Task: estimate the r2SCAN+rVV10 shifted to the HSE06 gap result for Al3H7S (P3m1).
Answer: direct absorption edge (α = 1 μm⁻¹) 4.85 eV, calculated absorption onset relative to the band gap 0.10 eV, direct absorption edge (α = 10 μm⁻¹) 5.44 eV, optical absorption coefficient for vertical transitions at a wavelength of 589 nm 0.00 per μm and maximum theoretical PV efficiency for a 0.5-micrometer-thick absorber (direct absorption only) 0.0 %

Task: estimate the r2SCAN shifted to the HSE06 gap result for B4 Cu1 O10 Sc2 (P2₁/c, No. 14).
Answer: direct absorption edge (α = 1 μm⁻¹) 4.19 eV, calculated absorption onset relative to the band gap 0.06 eV, direct absorption edge (α = 10 μm⁻¹) 5.36 eV, optical absorption coefficient for vertical transitions at a wavelength of 589 nm 0.00 per μm and maximum theoretical PV efficiency for a 0.5-micrometer-thick absorber (direct absorption only) 0.0 %

Q: What does r2SCAN+rVV10 shifted to the HSE06 gap give for C₅H₁₀N₂S₅ (P1̄, No. 2)?
A: The direct absorption edge (α = 1 μm⁻¹) is 4.18 eV, the calculated absorption onset relative to the band gap is 0.09 eV, the direct absorption edge (α = 10 μm⁻¹) is 4.36 eV, the optical absorption coefficient for vertical transitions at a wavelength of 589 nm is 0.00 per μm and the maximum theoretical PV efficiency for a 0.5-micrometer-thick absorber (direct absorption only) is 0.0 %.

Task: estimate the r2SCAN shifted to the HSE06 gap result for Na₄PuO₄(OH)₃·2H₂O (P1̄, No. 2).
Answer: direct absorption edge (α = 1 μm⁻¹) 3.79 eV, calculated absorption onset relative to the band gap 0.17 eV, direct absorption edge (α = 10 μm⁻¹) 4.07 eV, optical absorption coefficient for vertical transitions at a wavelength of 589 nm 0.00 per μm and maximum theoretical PV efficiency for a 0.5-micrometer-thick absorber (direct absorption only) 0.3 %

Task: estimate the r2SCAN+U shifted to the HSE06 gap result for Ag1 Cl4 Fe1 Na1 (I2₁2₁2₁, No. 24).
Answer: direct absorption edge (α = 1 μm⁻¹) 3.60 eV, calculated absorption onset relative to the band gap 0.08 eV, direct absorption edge (α = 10 μm⁻¹) 4.04 eV, optical absorption coefficient for vertical transitions at a wavelength of 589 nm 0.00 per μm and maximum theoretical PV efficiency for a 0.5-micrometer-thick absorber (direct absorption only) 0.7 %

Q: What does r2SCAN shifted to the HSE06 gap give for F6 Sn1 Sr1 (R3̄m, No. 166)?
A: The direct absorption edge (α = 1 μm⁻¹) is 7.88 eV, the calculated absorption onset relative to the band gap is 0.61 eV, the direct absorption edge (α = 10 μm⁻¹) is 8.41 eV, the optical absorption coefficient for vertical transitions at a wavelength of 589 nm is 0.00 per μm and the maximum theoretical PV efficiency for a 0.5-micrometer-thick absorber (direct absorption only) is 0.0 %.

Task: estimate the r2SCAN shifted to the HSE06 gap result for Li2 O6 Pa1 Pu1 (R3̄, No. 148).
Answer: direct absorption edge (α = 1 μm⁻¹) 2.99 eV, calculated absorption onset relative to the band gap 0.10 eV, direct absorption edge (α = 10 μm⁻¹) 4.49 eV, optical absorption coefficient for vertical transitions at a wavelength of 589 nm 0.00 per μm and maximum theoretical PV efficiency for a 0.5-micrometer-thick absorber (direct absorption only) 3.1 %

Task: estimate the r2SCAN+U shifted to the HSE06 gap result for Sr3Fe2WO9 (C2/m).
Answer: direct absorption edge (α = 1 μm⁻¹) 3.36 eV, calculated absorption onset relative to the band gap 0.56 eV, direct absorption edge (α = 10 μm⁻¹) 3.98 eV, optical absorption coefficient for vertical transitions at a wavelength of 589 nm 0.00 per μm and maximum theoretical PV efficiency for a 0.5-micrometer-thick absorber (direct absorption only) 2.3 %

Task: estimate the r2SCAN shifted to the HSE06 gap result for O-form phosphorus(V) oxide.
Answer: direct absorption edge (α = 1 μm⁻¹) 8.00 eV, calculated absorption onset relative to the band gap 0.38 eV, direct absorption edge (α = 10 μm⁻¹) 9.49 eV, optical absorption coefficient for vertical transitions at a wavelength of 589 nm 0.00 per μm and maximum theoretical PV efficiency for a 0.5-micrometer-thick absorber (direct absorption only) 0.0 %

Q: What does r2SCAN shifted to the HSE06 gap give for CmBS3 (Pna21)?
A: The direct absorption edge (α = 1 μm⁻¹) is 3.35 eV, the calculated absorption onset relative to the band gap is 0.09 eV, the direct absorption edge (α = 10 μm⁻¹) is 3.60 eV, the optical absorption coefficient for vertical transitions at a wavelength of 589 nm is 0.00 per μm and the maximum theoretical PV efficiency for a 0.5-micrometer-thick absorber (direct absorption only) is 1.9 %.

Q: What does r2SCAN+rVV10 shifted to the HSE06 gap give for C₈H₁₆Cl₂S₂Se (C2/c, No. 15)?
A: The direct absorption edge (α = 1 μm⁻¹) is 3.57 eV, the calculated absorption onset relative to the band gap is 0.22 eV, the direct absorption edge (α = 10 μm⁻¹) is 3.87 eV, the optical absorption coefficient for vertical transitions at a wavelength of 589 nm is 0.00 per μm and the maximum theoretical PV efficiency for a 0.5-micrometer-thick absorber (direct absorption only) is 1.0 %.

Q: What does r2SCAN+U+rVV10 shifted to the HSE06 gap give for Na2MnSnI6 (R3)?
A: The direct absorption edge (α = 1 μm⁻¹) is 3.08 eV, the calculated absorption onset relative to the band gap is 0.15 eV, the direct absorption edge (α = 10 μm⁻¹) is 3.22 eV, the optical absorption coefficient for vertical transitions at a wavelength of 589 nm is 0.00 per μm and the maximum theoretical PV efficiency for a 0.5-micrometer-thick absorber (direct absorption only) is 3.7 %.

Q: What does r2SCAN+rVV10 shifted to the HSE06 gap give for Br6 Na2 Np1 Rb1 (R3, No. 146)?
A: The direct absorption edge (α = 1 μm⁻¹) is 5.02 eV, the calculated absorption onset relative to the band gap is 1.21 eV, the direct absorption edge (α = 10 μm⁻¹) is 5.17 eV, the optical absorption coefficient for vertical transitions at a wavelength of 589 nm is 0.00 per μm and the maximum theoretical PV efficiency for a 0.5-micrometer-thick absorber (direct absorption only) is 0.0 %.

Task: estimate the r2SCAN+U shifted to the HSE06 gap result for Ba2 Fe6 O11 (Pnnm, No. 58).
Answer: direct absorption edge (α = 1 μm⁻¹) 3.48 eV, calculated absorption onset relative to the band gap 0.29 eV, direct absorption edge (α = 10 μm⁻¹) 4.07 eV, optical absorption coefficient for vertical transitions at a wavelength of 589 nm 0.00 per μm and maximum theoretical PV efficiency for a 0.5-micrometer-thick absorber (direct absorption only) 1.9 %

Q: What does r2SCAN+rVV10 shifted to the HSE06 gap give for C38H32Cl4Si2 (P-1)?
A: The direct absorption edge (α = 1 μm⁻¹) is 4.31 eV, the calculated absorption onset relative to the band gap is 0.21 eV, the direct absorption edge (α = 10 μm⁻¹) is 4.79 eV, the optical absorption coefficient for vertical transitions at a wavelength of 589 nm is 0.00 per μm and the maximum theoretical PV efficiency for a 0.5-micrometer-thick absorber (direct absorption only) is 0.0 %.

Task: estimate the r2SCAN shifted to the HSE06 gap with spin–orbit coupling result for Bi1 C1 K2 O7 P1 (P2₁/m, No. 11).
Answer: direct absorption edge (α = 1 μm⁻¹) 4.56 eV, calculated absorption onset relative to the band gap 0.06 eV, direct absorption edge (α = 10 μm⁻¹) 4.56 eV, optical absorption coefficient for vertical transitions at a wavelength of 589 nm 0.00 per μm and maximum theoretical PV efficiency for a 0.5-micrometer-thick absorber (direct absorption only) 0.0 %

Task: estimate the r2SCAN shifted to the HSE06 gap with spin–orbit coupling result for Cl8 Mg3 Pb1 (R3̄m, No. 166).
Answer: direct absorption edge (α = 1 μm⁻¹) 4.64 eV, calculated absorption onset relative to the band gap 0.44 eV, direct absorption edge (α = 10 μm⁻¹) 4.64 eV, optical absorption coefficient for vertical transitions at a wavelength of 589 nm 0.00 per μm and maximum theoretical PV efficiency for a 0.5-micrometer-thick absorber (direct absorption only) 0.0 %

Task: estimate the r2SCAN+U shifted to the HSE06 gap result for Mg1 Ni1 O3 (R3̄, No. 148).
Answer: direct absorption edge (α = 1 μm⁻¹) 3.15 eV, calculated absorption onset relative to the band gap 0.03 eV, direct absorption edge (α = 10 μm⁻¹) 3.21 eV, optical absorption coefficient for vertical transitions at a wavelength of 589 nm 0.00 per μm and maximum theoretical PV efficiency for a 0.5-micrometer-thick absorber (direct absorption only) 3.1 %

Q: What does r2SCAN+rVV10 shifted to the HSE06 gap give for C₁₄H₁₅ClN₂ (P2₁, No. 4)?
A: The direct absorption edge (α = 1 μm⁻¹) is 4.37 eV, the calculated absorption onset relative to the band gap is 0.06 eV, the direct absorption edge (α = 10 μm⁻¹) is 4.41 eV, the optical absorption coefficient for vertical transitions at a wavelength of 589 nm is 0.00 per μm and the maximum theoretical PV efficiency for a 0.5-micrometer-thick absorber (direct absorption only) is 0.0 %.

Task: estimate the r2SCAN+rVV10 shifted to the HSE06 gap result for NpHI2 (Cm).
Answer: direct absorption edge (α = 1 μm⁻¹) 3.04 eV, calculated absorption onset relative to the band gap 0.06 eV, direct absorption edge (α = 10 μm⁻¹) 3.18 eV, optical absorption coefficient for vertical transitions at a wavelength of 589 nm 0.00 per μm and maximum theoretical PV efficiency for a 0.5-micrometer-thick absorber (direct absorption only) 3.8 %

Q: What does r2SCAN+U shifted to the HSE06 gap give for Fe1 Ge2 Li1 O6 (C2/c, No. 15)?
A: The direct absorption edge (α = 1 μm⁻¹) is 4.22 eV, the calculated absorption onset relative to the band gap is 0.04 eV, the direct absorption edge (α = 10 μm⁻¹) is 4.70 eV, the optical absorption coefficient for vertical transitions at a wavelength of 589 nm is 0.00 per μm and the maximum theoretical PV efficiency for a 0.5-micrometer-thick absorber (direct absorption only) is 0.0 %.

Task: estimate the r2SCAN+U shifted to the HSE06 gap result for B1 Ni1 O5 Sb1 (C2/c, No. 15).
Answer: direct absorption edge (α = 1 μm⁻¹) 4.72 eV, calculated absorption onset relative to the band gap 0.08 eV, direct absorption edge (α = 10 μm⁻¹) 4.93 eV, optical absorption coefficient for vertical transitions at a wavelength of 589 nm 0.00 per μm and maximum theoretical PV efficiency for a 0.5-micrometer-thick absorber (direct absorption only) 0.0 %

Task: estimate the r2SCAN+U shifted to the HSE06 gap result for As1 Co1 O4 Rb1 (R3̄, No. 148).
Answer: direct absorption edge (α = 1 μm⁻¹) 4.29 eV, calculated absorption onset relative to the band gap 0.52 eV, direct absorption edge (α = 10 μm⁻¹) 5.64 eV, optical absorption coefficient for vertical transitions at a wavelength of 589 nm 0.00 per μm and maximum theoretical PV efficiency for a 0.5-micrometer-thick absorber (direct absorption only) 0.0 %

Q: What does r2SCAN shifted to the HSE06 gap give for F8 Sn1 Sr2 (Cm, No. 8)?
A: The direct absorption edge (α = 1 μm⁻¹) is 6.81 eV, the calculated absorption onset relative to the band gap is 0.11 eV, the direct absorption edge (α = 10 μm⁻¹) is 7.43 eV, the optical absorption coefficient for vertical transitions at a wavelength of 589 nm is 0.00 per μm and the maximum theoretical PV efficiency for a 0.5-micrometer-thick absorber (direct absorption only) is 0.0 %.

Q: What does r2SCAN+rVV10 shifted to the HSE06 gap give for DyErCl6 (C2) (remark: 4f levels left out)?
A: The direct absorption edge (α = 1 μm⁻¹) is 6.36 eV, the calculated absorption onset relative to the band gap is 0.36 eV, the direct absorption edge (α = 10 μm⁻¹) is 6.57 eV, the optical absorption coefficient for vertical transitions at a wavelength of 589 nm is 0.00 per μm and the maximum theoretical PV efficiency for a 0.5-micrometer-thick absorber (direct absorption only) is 0.0 %.

Q: What does r2SCAN+rVV10 shifted to the HSE06 gap give for Ba1 H4 S3 (Pmc2₁, No. 26)?
A: The direct absorption edge (α = 1 μm⁻¹) is 4.96 eV, the calculated absorption onset relative to the band gap is 0.10 eV, the direct absorption edge (α = 10 μm⁻¹) is 5.34 eV, the optical absorption coefficient for vertical transitions at a wavelength of 589 nm is 0.00 per μm and the maximum theoretical PV efficiency for a 0.5-micrometer-thick absorber (direct absorption only) is 0.0 %.

Q: What does r2SCAN+rVV10 shifted to the HSE06 gap give for C20H40CuN6O6 (P-1)?
A: The direct absorption edge (α = 1 μm⁻¹) is 5.07 eV, the calculated absorption onset relative to the band gap is 1.45 eV, the direct absorption edge (α = 10 μm⁻¹) is 5.95 eV, the optical absorption coefficient for vertical transitions at a wavelength of 589 nm is 0.00 per μm and the maximum theoretical PV efficiency for a 0.5-micrometer-thick absorber (direct absorption only) is 0.0 %.

Task: estimate the r2SCAN+rVV10 shifted to the HSE06 gap result for Hf1 K4 Se4 (P4₂/nmc, No. 137).
Answer: direct absorption edge (α = 1 μm⁻¹) 4.08 eV, calculated absorption onset relative to the band gap 0.39 eV, direct absorption edge (α = 10 μm⁻¹) 4.21 eV, optical absorption coefficient for vertical transitions at a wavelength of 589 nm 0.00 per μm and maximum theoretical PV efficiency for a 0.5-micrometer-thick absorber (direct absorption only) 0.0 %

Q: What does r2SCAN shifted to the HSE06 gap with spin–orbit coupling give for calcium diiodide (P3̄m1, No. 164)?
A: The direct absorption edge (α = 1 μm⁻¹) is 4.98 eV, the calculated absorption onset relative to the band gap is 0.71 eV, the direct absorption edge (α = 10 μm⁻¹) is 5.03 eV, the optical absorption coefficient for vertical transitions at a wavelength of 589 nm is 0.00 per μm and the maximum theoretical PV efficiency for a 0.5-micrometer-thick absorber (direct absorption only) is 0.0 %.

Q: What does r2SCAN+U shifted to the HSE06 gap give for BaSm2CoO5 (Immm) (remark: 4f levels left out)?
A: The direct absorption edge (α = 1 μm⁻¹) is 3.82 eV, the calculated absorption onset relative to the band gap is 0.73 eV, the direct absorption edge (α = 10 μm⁻¹) is 5.14 eV, the optical absorption coefficient for vertical transitions at a wavelength of 589 nm is 0.00 per μm and the maximum theoretical PV efficiency for a 0.5-micrometer-thick absorber (direct absorption only) is 0.5 %.

Task: estimate the r2SCAN+rVV10 shifted to the HSE06 gap result for Bi2CdF12 (P-1).
Answer: direct absorption edge (α = 1 μm⁻¹) 4.59 eV, calculated absorption onset relative to the band gap 0.10 eV, direct absorption edge (α = 10 μm⁻¹) 5.03 eV, optical absorption coefficient for vertical transitions at a wavelength of 589 nm 0.00 per μm and maximum theoretical PV efficiency for a 0.5-micrometer-thick absorber (direct absorption only) 0.0 %

Task: estimate the r2SCAN+rVV10 shifted to the HSE06 gap result for C4H12Cu2F4N2O4 (C2/c).
Answer: direct absorption edge (α = 1 μm⁻¹) 4.25 eV, calculated absorption onset relative to the band gap 0.05 eV, direct absorption edge (α = 10 μm⁻¹) 6.97 eV, optical absorption coefficient for vertical transitions at a wavelength of 589 nm 0.00 per μm and maximum theoretical PV efficiency for a 0.5-micrometer-thick absorber (direct absorption only) 0.0 %